Calculated properties

- Ti3HfP2(100) (#107), 7.2 Å film: PBEsol work function Φ 3.81 eV
- PdCeP(11-20) (#194), 6.2 Å film: PBEsol work function Φ 3.49 eV